| Formula | Space group | Case | Theory | Lattice strain Δd/d0 of the (0001) planes [%] |
|---|---|---|---|---|
| Mg2GeSiO6 | R3 | -1% biaxial strain in the (0001) plane | GGA-PBEsol | 0.516 |
| In2Sc2YN5 | R-3m | biaxially strained by +1.6% in the (0001) plane | GGA-PBEsol | -0.858 |
| ZnHgSe2 | P3m1 | biaxially strained by +1% in the (0001) plane | r²SCAN | -0.738 |
| Cs2FCl | R-3m | +1.2% biaxial strain in the (0001) plane | r²SCAN | -1.327 |
| 1T-hafnium diselenide | - | biaxially strained by -1.5% in the (0001) plane | PBE+D3(BJ) | 0.558 |
| ZnSiN2 (zinc silicon nitride) | P3m1 | biaxially strained by +0.75% in the (0001) plane | GGA-PBEsol | -0.338 |
| CuAgCl2 | P3m1 | biaxially strained by +2.4% in the (0001) plane | GGA-PBE | -2.291 |
| AlGa3InSb5 | R3m | biaxially strained by +1% in the (0001) plane | GGA-PBE | -0.461 |
| ZnMg2O3 | P-3m1 | biaxially strained by +2% in the (0001) plane | DFT-LDA | -1.125 |
| Al5Co2 | P63/mmc | biaxially strained by +1.6% in the (0001) plane | GGA-PBEsol | -0.759 |
| GeSb2SeTe3 | R3m | biaxially strained by +0.8% in the (0001) plane | rev-vdW-DF2 | -0.871 |
| SnFe3Ge | R3m | biaxially strained by -1.5% in the (0001) plane | GGA-PBE | 0.878 |